Calculated properties

According to r2SCAN, a 2D form of hexagonal WSeTe in P6_3mc (layer number N = 1) (remark: doubtful) has an electron affinity of 3.94 eV. According to LDA, the trigonal TaSi2C3(11-20) surface in P3m1 (7.9 Å slab) has a work function of 4.36 eV.